| Crystal | Case | Theory | net magnetic moment μ [μB per atom] |
|---|---|---|---|
| La3B2N4 | (100) film, about 7 Å thick, with Ce for the outermost La | r2SCAN | 0.04 |